First-principles data

amorphous InGaZnO4 of low density (5.24 g/cm³), O atom (bonded to 1 In, 2 Ga and 1 Zn; to 2 Ga and 1 Zn without the defect; 2.51 Å from the defect) at interstitial H (charge -1; as H on metal; nearest metals Ga at 1.6 Å, Zn at 2.4 Å, Zn at 2.4 Å, Zn at 2.8 Å and In at 3.0 Å) by HSE06 on r2SCAN geometries (remark: such values missed their lab check; a learned potential made the glass; usually not the lowest form at this charge; the sign means little, as η is near 1) => nuclear quadrupole coupling constant C_Q of ¹⁷O -2.94 MHz